Simulation summary

(0001) surface of α-quartz SiO₂ with 9.7 F per nm², etch step (*O)2SiF2 + Cl(g) → (*O)SiClF2 + *O• (Cl• breaking the Si-O back bond, from the Si side), in-plane supercell area: 1.44 nm2; r²SCAN+rVV10; Bader charge of the reacting O atom at the transition state: -1.05 e; Bader charge of the reacting Si atom at the transition state: 3.33 e; Bader charge of the reacting Cl atom at the transition state: -0.69 e